SevenNet-0 (machine-learned potential) predicts that IrPtO4 [P-421m] has a shear modulus (Hill average) of 56.30 GPa, a Young's modulus (Hill average) of 156.5 GPa, an elastic constant C11 of 244.6 GPa, an elastic constant C12 of 209.6 GPa, an elastic constant C13 of 220.6 GPa and an elastic constant C33 of 422.3 GPa.
DFT-PBEsol gives luzonite-type InGa3P4 [P-43m] a shear modulus (Hill average) of 46.01 GPa, a Young's modulus (Hill average) of 115.7 GPa, an energy of mixing from InP and GaP in the F-43m structure of 21.05 meV/atom, a Poisson's ratio (Hill average) of 0.257, a Vickers hardness (empirical estimate) of 6.947 GPa and a longitudinal speed of sound in a polycrystal of 5.685 km/s.
SevenNet-l3i5 (machine-learned potential) gives Y₂Sc₃N₅ [C2/m] a shear modulus (Hill average) of 119.2 GPa, a Young's modulus (Hill average) of 292.1 GPa and a Poisson's ratio (Hill average) of 0.225.
DFT-PBEsol predicts that Ca₂TiSnO₆ [R3] has a shear modulus (Hill average) of 59.21 GPa, a Young's modulus (Hill average) of 155.5 GPa, a highest zone-centre vibration of the computed cell of 645.5 cm⁻¹, an energy of mixing from CaTiO3 and CaSnO3 in the R-3 structure of 26.80 meV/atom, a Poisson's ratio (Hill average) of 0.313 and a longitudinal speed of sound in a polycrystal of 6.966 km/s.
PET-MAD-S 1.6 (machine-learned potential) predicts that ordered NbAs₀.₅P₀.₅ [Cm] has a shear modulus (Hill average) of 94.93 GPa, a Young's modulus (Hill average) of 238.4 GPa and a Poisson's ratio (Hill average) of 0.256.
PET-OMAD-S+D3(BJ) (machine-learned potential) predicts that In₆As₃Sb₂P [P31m] has a shear modulus (Hill average) of 22.03 GPa, a Young's modulus (Hill average) of 58.30 GPa, a highest zone-centre vibration of the computed cell of 323.1 cm⁻¹, an energy of mixing from In2AsSb and In2AsP in the P3m1 structure of -5.635 meV/atom, a Poisson's ratio (Hill average) of 0.323 and a Vickers hardness (empirical estimate) of 3.327 GPa.
GFN1-xTB (tight binding) gives WMoSeS3 [P3m1] a shear modulus (Hill average) of 30.53 GPa, a Young's modulus (Hill average) of 77.76 GPa, an energy of mixing from WMoSe4 and WMoS4 in the P-6m2 structure of -29.96 meV/atom and a Poisson's ratio (Hill average) of 0.273.
MACE-MPA-0 (machine-learned potential) gives Ti4CoAl7 [Pmmm] (remark: not the ground state) a shear modulus (Hill average) of 74.49 GPa, a Young's modulus (Hill average) of 188.6 GPa and a Poisson's ratio (Hill average) of 0.266.
Stillinger-Weber (force field) gives HgZnSeS [R3m] a shear modulus (Hill average) of 25.48 GPa, a Young's modulus (Hill average) of 67.99 GPa, an elastic constant C11 of 100.5 GPa, an elastic constant C12 of 51.10 GPa, an elastic constant C13 of 49.22 GPa and an elastic constant C33 of 116.7 GPa.
DFT-PBEsol predicts that Y₄P₂Se₃ [P6̄m2] has a shear modulus (Hill average) of 19.01 GPa, a Young's modulus (Hill average) of 51.77 GPa, an elastic constant C11 of 103.7 GPa, an elastic constant C12 of 66.48 GPa, an elastic constant C13 of 24.85 GPa and an elastic constant C33 of 122.7 GPa.
PET-OMat-S+D3(BJ) (machine-learned potential) gives AsSbS₃ [C2/m] a shear modulus (Hill average) of 11.73 GPa, a Young's modulus (Hill average) of 30.37 GPa, a highest zone-centre vibration of the computed cell of 348.6 cm⁻¹ and a Poisson's ratio (Hill average) of 0.294.
PET-OMat-S (machine-learned potential) gives Hf₃C₂N [Immm] a shear modulus (Hill average) of 178.6 GPa, a Young's modulus (Hill average) of 431.8 GPa, a highest zone-centre vibration of the computed cell of 635.5 cm⁻¹, an energy of mixing from HfN and HfC in the Fm-3m structure of -71.92 meV/atom, a Poisson's ratio (Hill average) of 0.209 and a longitudinal speed of sound in a polycrystal of 6.120 km/s.